Calculations on cubic Cl2 In1 Tl1 (Fm-3m) with r2SCAN+rVV10 yield a formation energy of -1.08 eV/atom.
Calculations on LiHgIr2Te4 (P-3m1) with DFT-r2SCAN yield a formation energy of -0.40 eV/atom.
Calculations on tetragonal Ba3 Mo2 N2 O5 (I4/mmm) with DFT-r2SCAN yield a net magnetic moment of 0.00 μB/atom.
With DFT-r2SCAN, we obtain for V4C2N (R-3m) a formation energy of -0.77 eV/atom.